Calculated properties

With r2SCAN ΔSCF on r2SCAN+rVV10 geometries, we obtain for a surface O atom (bonded to 2 H and Hf; donating an H bond to O; 0.1 Å above the adsorbate-free surface's top heavy atom) beside intact adsorbed SnCl4 on OH-terminated m-HfO2(-111) (terminal OH: 2.3 nm⁻², bridging OH: 2.3 nm⁻²) (coverage 0.76 per nm²) (remark: its lab check passed, but had no case like this; a bond of the surface opens) an O 1s BE (vs. E_vac of the adsorbate-free surface, one-point calibration to experiment) of 538.83 eV, a XPS chemical shift of O 1s from the substrate component of 3.62 eV, an O 1s core-level shift excluding final-state screening, relative to the same line of the substrate of 1.82 eV and a relaxation contribution to the O 1s chemical shift with respect to the substrate peak of 1.80 eV.
With HSE06 ΔSCF on r2SCAN+rVV10 geometries, we obtain for a surface O atom (bonded to 2 Ga, and to Sn of the adsorbate; 1.7 Å below the adsorbate-free surface's top heavy atom; one of 2 alike) beside the adsorbed product of the step O-H* + O-Sn(NMe2)3* → (O)2Sn(NMe2)2* + HNMe2 (earlier: Sn(NMe2)4 binds at O-H and loses NMe2 as HNMe2) on OH-covered β-Ga2O3(010) (terminal hydroxyl density 5.8 nm⁻², bridging hydroxyl density 5.8 nm⁻²) (coverage 0.73 per nm²) (remark: its lab check passed, but had no case like this; the product may have lower forms) an O 1s BE (vs. E_vac of the adsorbate-free surface, one-point calibration to experiment) of 535.39 eV and a XPS chemical shift of O 1s from the substrate component of -0.36 eV.
Calculations on an O atom (in C4H10AlO; bonded to C and Al, and to Ga of the surface) of reacted AlMe2(OiPr) (split into C4H10AlO (on Ga and N) and CH3 (on Ga)) on bare, unpassivated (10-10) GaN (coverage 1.01 per nm²) with HSE06 ΔSCF on r2SCAN+rVV10 geometries (remark: its lab check passed, but had no case like this; other products may be lower) yield an O 1s BE (vs. E_vac of the adsorbate-free surface, one-point calibration to experiment) of 536.92 eV.
Calculations on a surface O atom (bonded to 3 Zr, and to Si of the adsorbate; 0.9 Å below the adsorbate-free surface's top heavy atom) beside intact adsorbed Si2H6 on hydroxylated m-ZrO2(-111) slab with 4.5 bridge-bonded OH per nm² of surface (coverage 0.75 per nm²) with r2SCAN ΔSCF on r2SCAN+rVV10 geometries (remark: its lab check passed, but had no case like this; a bond of the surface opens) yield an O 1s BE (vs. E_vac of the adsorbate-free surface, one-point calibration to experiment) of 534.79 eV, a XPS chemical shift of O 1s from the substrate component of 0.13 eV, an O 1s core-level shift excluding final-state screening, relative to the same line of the substrate of 0.03 eV and a relaxation contribution to the O 1s chemical shift with respect to the substrate peak of 0.10 eV.
Calculations on an O atom (bonded to Ru; one of 2 alike) of intact adsorbed RuO4 on Si0.5Ge0.5(100) surface with OH bound to the Si atom and H to the Ge atom of each dimer, on alternating sides of the row (coverage 0.82 per nm²) with r2SCAN ΔSCF on r2SCAN+rVV10 geometries (remark: its lab check passed, but had no case like this; one random arrangement of the alloy; at best metastable, as a reacted form is lower; a bond of the surface opens; less sure, as electrons probably drifted into a level that the hole pulls down) yield an O 1s BE (vs. E_vac of the adsorbate-free surface, one-point calibration to experiment) of 534.94 eV.
With HSE06 ΔSCF on r2SCAN+rVV10 geometries, we obtain for a surface O atom (bonded to H and Si, and to In of the adsorbate; donating an H bond to O; level with the adsorbate-free surface's top heavy atom) beside the adsorbed product of the step O-H* + InMe3 → O-InMe2* + CH4 on α-quartz SiO2(10-10) (vicinal silanol density 7.6 nm⁻²) (coverage 0.76 per nm²) (remark: its lab check passed, but had no case like this; the product may have lower forms) an O 1s BE (vs. E_vac of the adsorbate-free surface, one-point calibration to experiment) of 538.73 eV and a XPS chemical shift of O 1s from the substrate component of 0.64 eV.
Calculations on an O atom (in O2Ru; bonded to Ru, and to Si of the surface) of reacted RuO4 (split into ORu (on Si) and 3 × O (on Si)) on Si(100)-(2×1) with every dimer capped by one NH2 and one H, the NH2 groups aligned on one side of the row (coverage 0.85 per nm²) with PBEsol ΔSCF on r2SCAN+rVV10 geometries (remark: its lab check passed, but had no case like this; other products may be lower) yield an O 1s BE (vs. E_vac of the adsorbate-free surface, one-point calibration to experiment) of 533.81 eV.
Calculations on a surface O atom (bonded to 3 La, and to Al of the adsorbate; 0.7 Å below the adsorbate-free surface's top heavy atom) beside the adsorbed product of the step O-H* + AlMe2Cl → O-AlMeCl* + CH4 on hydroxylated hexagonal La2O3(0001), with 10.0 OH per nm² (coverage 0.83 per nm²) with PBEsol ΔSCF on r2SCAN+rVV10 geometries (remark: its lab check passed, but had no case like this; one of several forms of this termination; the surface is metastable, as it has a lower form; the product may have lower forms; a little less sure, as it converged slowly) yield an O 1s BE (vs. E_vac of the adsorbate-free surface, one-point calibration to experiment) of 533.06 eV.
Calculations on an O atom (in C5CrO5; bonded to C; 5.4 Å above the adsorbate-free surface's top heavy atom) of the adsorbed product of the step Cr(CO)6 → Cr(CO)5* + CO on hydroxylated α-Al2O3 (0001) facet with bridge-bonded OH at a surface concentration of 15.3/nm² (coverage 0.73 per nm²) with r2SCAN ΔSCF on r2SCAN+rVV10 geometries (remark: its lab check passed, but had no case like this; the product may have lower forms) yield an O 1s BE (vs. E_vac of the adsorbate-free surface, one-point calibration to experiment) of 537.36 eV, a XPS chemical shift of O 1s from the substrate component of 3.12 eV, an O 1s core-level shift excluding final-state screening, relative to the same line of the substrate of 3.04 eV and a relaxation contribution to the O 1s chemical shift with respect to the substrate peak of 0.08 eV.
Calculations on an O atom (in C3NiO3; bonded to C; O-C 1.14 Å) of the adsorbed product of the step Ni(CO)4 → Ni(CO)3* + CO* on pristine Ir(111) (coverage 0.98 per nm²) with RPBE ΔSCF on r2SCAN+rVV10 geometries (remark: its lab check passed, but had no case like this; the product may have lower forms; a charge-transfer final state, so the main line may lie higher) yield an O 1s core-level binding energy (CLBE, Fermi-level reference, aligned to one measured peak) of 532.46 eV.
With HSE06 ΔSCF on r2SCAN+rVV10 geometries, we obtain for a surface O atom (bonded to 2 Sn, and to Ga of the adsorbate; 0.7 Å below the adsorbate-free surface's top heavy atom; one of 2 alike) beside the adsorbed product of the step O-H* + O-GaMe2* → (O)2GaMe* + CH4 (earlier: GaMe3 binds at O-H and loses Me as CH4) on hydroxylated rutile SnO2(110), with 4.7 terminal OH and 4.7 bridging OH per nm² (coverage 0.78 per nm²) (remark: its lab check passed, but had no case like this; the product may have lower forms) an O 1s BE (vs. E_vac of the adsorbate-free surface, one-point calibration to experiment) of 535.42 eV and a XPS chemical shift of O 1s from the substrate component of -0.61 eV.
With LAK ΔSCF on r2SCAN geometries, we obtain for an O atom (bonded to 2 Si at 1.64 to 1.76 Å and 1 Ti at 2.17 Å; 3.0 Å from the defect's centre; 2.1 Å into the amorphous SiO2 from the electrode's outer plane) at H on O's site (2.0 Å into the amorphous SiO2 from the electrode's outer plane) in a stack of amorphous SiO2 between TiN(001) electrodes with 1.7 more O per nm² (remark: atoms' shifts narrowly missed their lab check; one small model of the interface; the oxide's binding energies are probably too high) an O 1s XPS peak position in binding energy (EF = 0, calibrated to one measured peak) of 532.83 eV.
Calculations on a surface O atom (bonded to 2 H and Zn; donating 2 H bonds to O; 0.5 Å above the adsorbate-free surface's top heavy atom) beside reacted SiHMe3 (split into C3H9Si (on O) and H (on Zn)) on hydroxylated wurtzite ZnO(0001), with 5.6 bridging OH per nm² (coverage 0.92 per nm²) with r2SCAN ΔSCF on r2SCAN+rVV10 geometries (remark: its lab check passed, but had no case like this; the slab has an unscreened polarization field; the slab's own field lowers the top's lines by roughly 0.2 eV against the substrate's; other products may be lower) yield an O 1s BE (vs. E_vac of the adsorbate-free surface, one-point calibration to experiment) of 536.14 eV, a XPS chemical shift of O 1s from the substrate component of 2.87 eV and an O 1s core-level shift excluding final-state screening, relative to the same line of the substrate of 1.11 eV.
Calculations on an added O atom (bonded to 4 Ti at 2.01 to 2.31 Å; 0.3 Å into the electrode from the electrode's outer plane) at O on N's site (0.3 Å into the electrode from the electrode's outer plane) in a stack of monoclinic HfO2(010) slab contacted on both sides by TiN(001), with a surplus of 7.5 O atoms nm⁻² with r2SCAN ΔSCF (remark: atoms' shifts narrowly missed their lab check; one small model of the interface) yield an O 1s XPS peak position in binding energy (EF = 0, calibrated to one measured peak) of 530.19 eV.
With RPBE ΔSCF on r2SCAN+rVV10 geometries, we obtain for an O atom (bonded to H, and to 3 Co of the surface) of intact adsorbed OH on bare Co(0001) (coverage 1.19 per nm²) an O 1s core-level binding energy (CLBE, Fermi-level reference, aligned to one measured peak) of 531.67 eV.
Calculations on an O atom (in O2; bonded to O; accepting an H bond from N) of reacted O3 (split into O2 (on Si) and H2NO (with NH2 from the slab, with no bond to the surface)) on amorphous Si2N2O with surface densities of 1.7 NH2, 3.4 OH and 3.4 NH per nm² (coverage 0.85 per nm²) with PBEsol ΔSCF on r2SCAN+rVV10 geometries (remark: its lab check passed, but had no case like this; one small patch, and a learned potential made the glass; the surface is metastable, as it has a lower form; other products may be lower; less sure, as electrons probably drifted into a level that the hole pulls down) yield an O 1s BE (vs. E_vac of the adsorbate-free surface, one-point calibration to experiment) of 537.15 eV and a XPS chemical shift of O 1s from the substrate component of 0.81 eV.
With HSE06 ΔSCF on r2SCAN+rVV10 geometries, we obtain for an O atom (in C5H7O2, which has no bond to the surface; bonded to C; accepting 2 H bonds from O; one of 2 alike) of reacted acetylacetone (enol) (split into C5H7O2 (with no bond to the surface) and H (on O)) on hydroxylated MgO(111), with 13.1 bridging OH per nm² (coverage 1.09 per nm²) (remark: other products may be lower) an O 1s BE (vs. E_vac of the adsorbate-free surface, one-point calibration to experiment) of 534.36 eV and a XPS chemical shift of O 1s from the substrate component of 2.27 eV.
Calculations on an O atom (in Cl2MoO2; bonded to Mo, and to Ge of the surface) of reacted MoO2Cl2 (inserted into a surface Ge-Ge bond) on Ge(100)-(2×1), with one H on each dimer atom (coverage 0.78 per nm²) with r2SCAN ΔSCF on r2SCAN+rVV10 geometries (remark: its lab check passed, but had no case like this; other products may be lower; less sure, as electrons probably drifted into a level that the hole pulls down) yield an O 1s BE (vs. E_vac of the adsorbate-free surface, one-point calibration to experiment) of 535.73 eV.
Calculations on a surface O atom (bonded to H, and to Si of the adsorbate; 2.0 Å above the adsorbate-free surface's top heavy atom) beside reacted SiH2(NHtBu)2 (split into C8H21N2Si (on Cu and O) and OH (with O from the slab, with no bond to the surface)) on bare, unpassivated (111) Cu2O (coverage 0.81 per nm²) with HSE06 ΔSCF on r2SCAN+rVV10 geometries (remark: its lab check passed, but had no case like this; another termination may be more stable; the surface is metastable, as it has a lower form; includes a rearrangement of the slab; other products may be lower) yield an O 1s BE (vs. E_vac of the adsorbate-free surface, one-point calibration to experiment) of 537.01 eV and a XPS chemical shift of O 1s from the substrate component of 1.34 eV.
Calculations on an O atom (in C6H18N3O3Ti; bonded to H and O; donating an H bond to O) of the adsorbed product of the step O-Ti(NMe2)3* + O3 → O-Ti(NMe2)2(NMeCH2-OOOH)* (earlier: Ti(NMe2)4 binds at O-H and loses NMe2 as HNMe2) on TiO2(001) (anatase, hydroxylated, terminal OH at 4.7 nm⁻²) (coverage 0.78 per nm²) with r2SCAN ΔSCF on r2SCAN+rVV10 geometries (remark: its lab check passed, but had no case like this; the real surface's full reconstruction is left out; the product may have lower forms; less sure, as electrons probably drifted into a level that the hole pulls down) yield an O 1s BE (vs. E_vac of the adsorbate-free surface, one-point calibration to experiment) of 539.01 eV, a XPS chemical shift of O 1s from the substrate component of 3.35 eV and a relaxation contribution to the O 1s chemical shift with respect to the substrate peak of 1.63 eV.
With r2SCAN ΔSCF on r2SCAN+rVV10 geometries, we obtain for an O atom (bonded to H and C; donating an H bond to O) of intact adsorbed acetic acid on bare bixbyite In2O3(111) (coverage 0.56 per nm²) (remark: at best metastable, as a reacted form is lower) an O 1s BE (vs. E_vac of the adsorbate-free surface, one-point calibration to experiment) of 537.02 eV, a XPS chemical shift of O 1s from the substrate component of 2.08 eV, an O 1s core-level shift excluding final-state screening, relative to the same line of the substrate of 0.02 eV and a relaxation contribution to the O 1s chemical shift with respect to the substrate peak of 2.06 eV.
Calculations on a surface O atom (bonded to 2 Ta; 2.0 Å below the adsorbate-free surface's top heavy atom) beside the adsorbed product of the step O-H* + O-AlEt2* → (O)2AlEt* + C2H6 (earlier: AlEt3 monomer binds at O-H and loses Et as C2H6) on amorphous Ta2O5 with 4.7 OH per nm² (coverage 0.79 per nm²) with r2SCAN ΔSCF on r2SCAN+rVV10 geometries (remark: its lab check passed, but had no case like this; one small patch, and a learned potential made the glass; the surface is metastable, as it has a lower form; the product may have lower forms) yield an O 1s BE (vs. E_vac of the adsorbate-free surface, one-point calibration to experiment) of 534.93 eV, a XPS chemical shift of O 1s from the substrate component of -0.30 eV, an O 1s core-level shift excluding final-state screening, relative to the same line of the substrate of -0.41 eV and a relaxation contribution to the O 1s chemical shift with respect to the substrate peak of 0.11 eV.